Computed values

Task: estimate the r2SCAN meta-GGA result for an O atom (bonded to 1 In and 2 Ga; 3.68 Å from the defect) at an O vacancy (charge +2; the missing O was bonded to 1 In and 2 Zn; nearest metals Zn at 1.9 Å, Zn at 2.3 Å, In at 2.4 Å, Zn at 3.3 Å and In at 3.3 Å) in non-crystalline InGaZnO$_{4}$ formed by cooling at 270 kelvin per picosecond (remark: such values missed their lab check; a learned potential made the glass).
Answer: quadrupole coupling C_Q of ¹⁷O 4.71 MHz and field-gradient asymmetry η 0.12

Task: estimate the HSE06 on r²SCAN geometries result for an O atom (bonded to 3 Ga at 1.89 to 1.93 Å) in amorphous In-Ga-Zn oxide (In:Ga:Zn = 1:4:1) (defect-free, quenched sample 1) (remark: such values missed their lab check; a learned potential made the glass).
Answer: quadrupole coupling C_Q of ¹⁷O 6.79 MHz

Task: estimate the LAK on r²SCAN geometries result for an O atom (bonded to 1 In and 2 Zn at 1.87 to 2.06 Å) in amorphous In-Ga-Zn oxide (In:Ga:Zn = 2:1:1) (defect-free, quenched sample 5) (remark: such values missed their lab check; a learned potential made the glass).
Answer: quadrupole coupling C_Q of ¹⁷O 4.68 MHz

Q: What does r2SCAN meta-GGA give for an O atom (bonded to 3 In; 3.36 Å from the defect) at an O vacancy holding one H (charge -1; as H on metal; the missing O was bonded to 4 In; nearest metals Ga at 1.6 Å, In at 2.2 Å, In at 2.3 Å, In at 2.6 Å and In at 3.7 Å) in amorphous oxide of In and Ga in the atomic ratio 3:1 (remark: such values missed their lab check; a learned potential made the glass; it may ionize in a larger cell; metals trap two of the electrons, and in HSE06 such forms are almost never as stable as charge +1)?
A: The quadrupole coupling C_Q of ¹⁷O is 3.91 MHz and the field-gradient asymmetry η is 0.57.

Task: estimate the HSE06 on r²SCAN geometries result for an O atom (bonded to 2 In and 1 Ga; to 3 In and 1 Ga without the defect; 3.12 Å from the defect) at an O vacancy (charge 0; the missing O was bonded to 2 In, 1 Ga and 1 Zn; nearest metals In at 1.5 Å, In at 1.7 Å, Ga at 2.3 Å, Zn at 2.9 Å and Ga at 3.4 Å) in amorphous In-Ga-Zn oxide (In:Ga:Zn = 3:1:2) (remark: such values missed their lab check; a learned potential made the glass; includes a lasting rearrangement of the glass).
Answer: quadrupole coupling C_Q of ¹⁷O -4.01 MHz

Task: estimate the r2SCAN meta-GGA result for an O atom (bonded to 4 In at 2.17 to 2.27 Å) in amorphous phase of In-Ga-Zn-O with 10:1:1 cation stoichiometry (quenched structure 4, no defects) (remark: such values missed their lab check; a learned potential made the glass).
Answer: quadrupole coupling C_Q of ¹⁷O 2.96 MHz and field-gradient asymmetry η 0.64

Q: What does r2SCAN meta-GGA give for an O atom (bonded to 4 In at 2.14 to 2.22 Å) in amorphous In-Zn oxide (In:Zn = 2:1) (defect-free, quenched sample 1) (remark: such values missed their lab check; a learned potential made the glass)?
A: The quadrupole coupling C_Q of ¹⁷O is 2.53 MHz and the field-gradient asymmetry η is 0.38.

Q: What does HSE06 on r²SCAN geometries give for an O atom (bonded to 2 In and 2 Zn; 3.20 Å from the defect) at interstitial H (charge -1; as H on metal; nearest metals Zn at 1.6 Å, Zn at 1.9 Å, Zn at 2.6 Å, Zn at 2.8 Å and Zn at 2.9 Å) in amorphous phase of In-Ga-Zn-O with 1:1:4 cation stoichiometry (remark: such values missed their lab check; a learned potential made the glass; usually not the lowest form at this charge; includes a lasting rearrangement of the glass)?
A: The quadrupole coupling C_Q of ¹⁷O is 1.97 MHz.

Task: estimate the HSE06 on r²SCAN geometries result for an O atom (bonded to 1 In, 2 Ga and 1 Zn; 3.40 Å from the defect) at an O vacancy holding one H (charge +1; as H on metal; the missing O was bonded to 2 In and 1 Zn; nearest metals In at 1.8 Å, Zn at 1.9 Å, In at 2.1 Å, In at 3.3 Å and Zn at 3.4 Å) in amorphous In-Ga-Zn oxide (In:Ga:Zn = 3:1:1) (remark: such values missed their lab check; a learned potential made the glass; includes a lasting rearrangement of the glass).
Answer: quadrupole coupling C_Q of ¹⁷O -2.24 MHz

Q: What does HSE06 on r²SCAN geometries give for an O atom (bonded to 1 Ga and 3 Zn; 3.45 Å from the defect) at interstitial H (charge -1; as a hydroxyl; nearest metals Ga at 2.4 Å, Zn at 2.4 Å, Zn at 2.6 Å, Zn at 2.7 Å and Zn at 2.9 Å) in amorphous phase of In-Ga-Zn-O with 2:1:2 cation stoichiometry (remark: such values missed their lab check; a learned potential made the glass; metals trap two of the electrons, and in HSE06 such forms are almost never as stable as charge +1; includes a lasting rearrangement of the glass)?
A: The quadrupole coupling C_Q of ¹⁷O is -3.09 MHz.

Task: estimate the HSE06 on r²SCAN geometries result for an O atom (bonded to 2 Ga and 1 Zn at 1.83 to 1.98 Å) in amorphous phase of In-Ga-Zn-O with 1:3:2 cation stoichiometry (quenched structure 2, no defects) (remark: such values missed their lab check; a learned potential made the glass).
Answer: quadrupole coupling C_Q of ¹⁷O 4.09 MHz

Task: estimate the HSE06 on r²SCAN geometries result for an O atom (bonded to 2 In and 1 Ga; 3.93 Å from the defect) at interstitial H (charge -1; as a hydroxyl; nearest metals Ga at 2.3 Å, In at 2.5 Å, Ga at 2.6 Å, In at 2.8 Å and Ga at 2.9 Å) in amorphous In-Ga-Zn oxide (In:Ga:Zn = 1:2:1) (remark: such values missed their lab check; a learned potential made the glass; it may ionize in a larger cell; metals trap two of the electrons, and in HSE06 such forms are almost never as stable as charge +1; includes a lasting rearrangement of the glass).
Answer: quadrupole coupling C_Q of ¹⁷O 4.75 MHz